Simulation summary

[r2SCAN meta-GGA] Ir₂NbSi in Cmcm, No. 63: ⟨ε_2^inter⟩ (800–2500 nm) = 25
[r2SCAN meta-GGA] CoPt₅ in P4/mmm, No. 123: density of states at the Fermi level = 1.07 per eV per atom